r²SCAN gives Gd2Mg2O5 [#2] a largest atomic moment of 6.84 μB, a magnetisation of 0.00 T and a lead of parallel spins over the best other order of -5 meV per magnetic atom. DFT (r2SCAN) predicts that PdTiO3 [#148] (start: r²SCAN) has a band gap of the r2SCAN run from which G0W0 starts of 1.13 eV.